Computed values

- trigonal In2AlN2As (P3m1), neutral nitrogen vacancy (V_N) (next to 4 In), 24-atom simulation cell: DFT-r2SCAN mean outward relaxation of the nearest neighbours around the defect -0.046 angstrom, maximum host-atom displacement 0.226 angstrom
- monoclinic InGaN2 (Pm), substitutional lead impurity at the indium site (Pb_In) (site 2 of 3), substitution level 1/6: DFT (LDA) calculated energy of the lowest unoccupied state relative to the highest occupied state 0.000 eV
- monoclinic Ag7Sn3 (C2/m): GAM formation enthalpy -0.05 eV/atom
- orthorhombic VSnO4 (Cmmm): vdW-DF2 θD^el 613.2 K
- monoclinic TaNbO5 (Cm): AM05 calculated VBM–CBM gap 2.67 eV
- triclinic Hf4TaSSe9 (P1), neutral selenium vacancy (V_Se) (site 9 of 9), 30-atom simulation cell: optB88-vdW DOS near EF (about ±0.4 eV) 0.255 states/eV per atom
- tetragonal Pb4CdS3Se2 (I4mm): PET-MAD-S 1.6 (machine-learned potential) volume 26.7 Å3/atom
- trigonal HgZn2S2Se (P3m1), (11-20) surface plane, 7.9 Å thick film: DFT-PBEsol surface energy per unit area 0.33 J/m^2
- rhombohedral LiSnAs (R-3m), (10-11) surface plane, 10.8 Å thick film: GAM calculated minimum direct band gap 0.518 eV
- tetragonal MgCu2SiS4 (I-42m), substitutional gallium impurity at the silicon site (Ga_Si), substitution level 1/4: DFT-HSE06 (remark: doubtful: it includes the strain energy of another functional's geometry) substitution energy 1.01 eV
- SrCaTi2N4 (P4mm), neutral Sr interstitial, 32-atom cell, from the pure elements: DFT-HSE06 (remark: doubtful: it includes the strain energy of another functional's geometry) ΔEf 5.03 eV
- orthorhombic MnZn4Ga8 (Immm): MACE-MPA-0 (machine-learned potential) G_Hill 18.35 GPa, VRH Young's modulus 49.06 GPa, highest Γ-point phonon frequency of the simulation cell 179.0 1/cm, Voigt-Reuss-Hill Poisson ratio ν_VRH 0.337, longitudinal sound velocity vl (polycrystalline) 3.333 km s⁻¹, transverse elastic wave velocity in the polycrystal 1.653 km s⁻¹